DFT results

Calculations on Ta on Mo's site in MoC (space group P-6m2) (rich limits set by the pure elements or spontaneous vacancies, ignoring other compounds) with PBEsol on r2SCAN geometries (remark: not checked against measurements) yield a solution energy (Mo-rich, Ta from bulk Ta) of -0.13 eV and a solution energy (C-rich, Ta from bulk Ta) of -0.58 eV.

Calculations on an O atom (bonded to 3 Ga; 3.65 Å from the defect) (the lower in coupling of 2 such) at an O vacancy holding two H (charge +2; as one H on metal and a hydroxyl; the missing O was bonded to 2 Ga and 1 Zn; nearest metals Ga at 1.9 Å, Ga at 2.2 Å, Zn at 2.6 Å, Ga at 3.0 Å and Ga at 3.6 Å) in amorphous In-Ga-Zn oxide (In:Ga:Zn = 1:4:1) with LAK on r2SCAN geometries (remark: such values missed their lab check; a learned potential made the glass) yield a quadrupole coupling C_Q of ¹⁷O of 5.55 MHz.

With DFT-r2SCAN, we obtain for an In atom (neighbours O at 2.06, 2.07, 2.16, 2.23 and 2.31 Å; nearest metal Zn at 3.20 Å; 3.67 Å from the defect) at an O vacancy (charge +2; the missing O was bonded to 2 In and 2 Zn; nearest metals Zn at 2.1 Å, Zn at 2.2 Å, In at 2.3 Å, In at 2.8 Å and In at 3.3 Å) in amorphous ternary oxide containing indium and zinc in a mole ratio of 1 to 1 (remark: not checked against measurements; a learned potential made the glass; without the cell's charged background, about 0.2 eV higher per unit of positive charge; with the core hole its sign may differ) an initial-state In 1s binding-energy shift (relative to its element's mean in the defect-free film) of 0.66 eV and an initial-state In 1s binding-energy shift (relative to the same atom without the defect) of 0.68 eV.

With harmonic transition-state theory on r2SCAN+rVV10//rev-vdW-DF2, we obtain for the reaction HfH(NH2)CpCl2* → HfHCpCl2* + NH2* on Hf/N-terminated HfN(100) (remark: the same calculation in rev-vdW-DF2 missed its lab check on barriers) a log10 of the forward rate constant in s⁻¹ (200 °C) of 4.1, a log10 of the forward rate constant in s⁻¹ (300 °C) of 5.6, a log10 of the forward rate constant in s⁻¹ (400 °C) of 6.6 and a log10 of the backward rate constant in s⁻¹ (300 °C, per site at unit coverages) of 7.0.

Calculations on the band of the antisymmetric deformation of CH3 bonded to Ir (2 modes per cell) at the reacting site before the step Me* + H* → CH4 (earlier: CH4 dissociates at a bond to H) on bare Ir(111) surface (cell area 1.0 nm²) with DFT-PBEsol (remark: not checked against measurements) yield an infrared intensity (per cell, field normal to the surface) of 0.0 km/mol.

Calculations on GaP:Mg (F-43m, [Mg] = 1.5×10²¹ cm⁻³, 6.25% of the Ga sublattice) (periodic dopants in the neutral charge state, lattice vectors of the r2SCAN-relaxed undoped host, spin-orbit effects omitted) with DFT-r2SCAN (remark: the same calculation in HSE06 missed its lab check) yield a computed change in the band gap (undoped host with as many holes in jellium) of 0.047 eV, an optical effective mass (undoped host with as many holes in jellium) of 0.488 m_e and a unscreened plasma energy (undoped host with as many holes in jellium) of 2.09 eV.

With HSE06 + one-dimensional multiphonon theory, we obtain for Os at the In position in cubic In2O3 (at the In site with 6 O neighbors (average distance 2.18 Å), spin moment 3 μB in the +2 charge state and 2 μB in the +1 charge state) (remark: depends on where the coupling is taken; such values missed their lab check badly, and real capture can be far faster) a direct multiphonon capture cross-section at 450 K (electron capture at charge +2) of 5.9e-14 cm².

Calculations on the band of the antisymmetric deformation of CH3 bonded to N (the lower in wavenumber of 2 such; 2 modes per cell) at the reacting site before the step NMe2* + H* → HNMe2 (earlier: HNMe2 dissociates at a bond to H) on bare Rh(111) (1.0 nm² cell) with rev-vdW-DF2 (remark: such values missed their lab check in r2SCAN+rVV10) yield a harmonic wavenumber (intensity-weighted mean) of 1349 cm-1.

Calculations on Ir at the Ga position in wurtzite GaN (space group No. 186) (charge 0, spin 1, about Cs symmetry, nucleus: Ga with 4 N at 1.93 to 1.95 Å, 3.15 Å from the atom with the most spin, mean of 2 alike) with PBEsol on HSE06 geometries (remark: the isotropic part lacks core polarization) yield an isotropic ⁶⁹Ga hyperfine coupling a of 17.8 MHz and an axial ⁶⁹Ga hyperfine coupling b (A∥ = a + 2b) of -1.45 MHz.

With LAK ΔSCF on r2SCAN geometries, we obtain for a metal with a share of the trapped electrons at interstitial H (charge -1; with two electrons trapped on metals) in amorphous In-Ga-Zn-O (In:Ga:Zn = 1:1:4) (remark: not checked against measurements; a learned potential made the glass; most sites may ionize in a larger cell; some sites aren't minima in HSE06; some sites include a lasting rearrangement of the glass; most sites are probably less stable than at charge +1) a scatter (1σ) of the core-level Ga 2p binding-energy shift (over 5 sites where that is Ga) of 0.44 eV.

Calculations on Br migration by the interstitial mechanism in cubic BAs (space group F-43m) (path: the lowest for long-range travel, charge -1) with DFT-HSE06 (remark: a rival form or path lies close; not checked against measurements) yield a migration volume (positive if pressure raises the barrier) of -0.4 Å³, a slope of the migration barrier with tensile biaxial strain in the (001) plane (minimum over orientations) of -53 meV/%, a slope of the migration barrier with tensile biaxial strain in the (001) plane (maximum over orientations) of 122 meV/%, a slope of the migration barrier with tensile strain under uniaxial stress along [110] (minimum over orientations) of -45 meV/% and a slope of the migration barrier with tensile strain under uniaxial stress along [110] (maximum over orientations) of 164 meV/%.

Calculations on bulk AlAs (F-43m) in which 3.12% of the aluminum sites are occupied by silicon (impurity density 6.8×10²⁰ cm⁻³) (periodic dopants in the neutral charge state, lattice vectors of the r2SCAN-relaxed undoped host, spin-orbit effects omitted) with HSE06 on r2SCAN geometries (remark: not checked against measurements) yield a shift of the valence band edge on doping (aligned at the host's cores) of -0.027 eV, a spectral weight kept by the valence band edge of 99 %, a share of the valence band edge on Si of 0.4 %, a shift of the conduction band edge on doping (aligned at the host's cores) of -0.060 eV, a spectral weight kept by the conduction band edge of 98 % and a share of the conduction band edge on Si of 3.9 %.

Calculations on the band of the Al-C stretch of CH3 bonded to Al (mixed with the skeletal bend at Al bonded to C and three O; rock of CH3 bonded to Al; one mode per cell) at the reacting site before the step O-AlMe(OiPr)* + H2O → O-Al(OH)(OiPr)* + CH4 (earlier: AlMe2(OiPr) monomer binds at O-H and loses Me as CH4) on a-InGaZnO4 with 6.9 surface OH sites per nm² (cell area 1.2 nm²) with rev-vdW-DF2 (remark: one small patch, and a learned potential made the glass) yield a mean length of the stretching bonds of 1.955 Å.

With PBEsol on HSE06 geometries, we obtain for N on O's site next to Ta on Zr's site in monoclinic ZrO2 (space group P21/c) (charge +1, spin 1/2, on the O site with 3 Zr at a mean 2.09 Å, about C1 symmetry, nucleus: O with 3 Zr at 2.03 to 2.18 Å, 2.81 Å from the atom with the most spin) (remark: this charge is never the stable one) an isotropic ¹⁷O hyperfine coupling a of -7.63 MHz, an axial ¹⁷O hyperfine coupling b (A∥ = a + 2b) of -6.39 MHz, a quadrupole coupling eQVzz/h of ¹⁷O of -0.90 MHz and a net spin on the atom (in its Voronoi cell) of 0.040 electrons.

With rev-vdW-DF2, we obtain for a 6-atom platinum nucleus on the surface of monolayer MoSe2 (lowest-energy isomer identified, without surface reaction) (remark: the same calculation in r2SCAN+rVV10 missed its lab check; the program warned about an electronic state) an energy to detach one atom as an isolated adatom of 1.60 eV and a binding energy per atom against free atoms (positive if bound) of 3.98 eV.

Calculations on interstitial Rh in 4H-SiC (space group P63mc) (4H polytype, charge 0, spin 1/2, about C1 symmetry, nucleus: Si with 4 C at 1.85 to 2.01 Å and 1 Rh at 2.30 Å, 1.93 Å from the atom with the most spin) with DFT-HSE06 (remark: the isotropic part lacks core polarization) yield a principal ²⁹Si hyperfine value (smallest in size) of 15.1 MHz, a principal ²⁹Si hyperfine value (middle in size) of 15.6 MHz and a principal ²⁹Si hyperfine value (largest in size) of 16.7 MHz.